MoCr<sub>4</sub> (I4/m, tetragonal), (100) surface, 6.5-Å-thick slab by GGA-PBEsol => surface energy 3.52 J/m²
Ni2Mo3O8 (P63mc), Bi substituting for Ni (6-fold site), 1 in 4 by HSE06 hybrid DFT => cell spin magnetic moment 5 μB